HgS2O7 (P21/c) by HSE06+D3 -> theoretical energy gap 4.5 eV
VFeSb (F-43m) by DFT (r2SCAN) -> magnetic moment 0.0 μ_B/atom
Gd₃Pd₇P₄ (#12) by DFT (r2SCAN) -> ρ_calc 9.43 g/cm^3, formation energy with respect to competing phases 10 meV per atom, cohesion energy 4.92 eV atom⁻¹, Fermi-level density of states 0.56 per eV per atom
Pb2ZnTeO6 (Fm-3m) by r2SCAN+rVV10 -> volume 13 A^3/atom
rhombohedral sodium azide by HSE06+D3 -> magnetic moment 0.0 μ_B/atom
Mn₂OF₂ (#164) by r2SCAN+rVV10 -> magnetic moment 0.0 μ_B/atom
AcTe (#225) by r2SCAN+rVV10 -> formation enthalpy -1.8 eV atom⁻¹
alpha-quartz-type gallium orthoarsenate by DFT (r2SCAN) -> theoretical energy gap 4.0 eV
DyPaO₄ (#123) by DFT (r2SCAN) -> volume 13 A^3/atom
TiTe₃ (titanium tritelluride) (#193) by rev-vdW-DF2 -> formation enthalpy -0.4 eV atom⁻¹
BaNi₄Ge (#65) by DFT (r2SCAN) -> formation enthalpy -0.1 eV atom⁻¹
LaWN3 (R3c) by DFT (r2SCAN) -> volume 13 A^3/atom